DFT results

DFT (r2SCAN) run on SnWTe2Se2 (space group P-1) (remark: doubtful: the cell and its end members may not have kept one structure) finished: E_mix (ref. WSnTe4 and WSnSe4, both Imma) = 5.47 meV atom⁻¹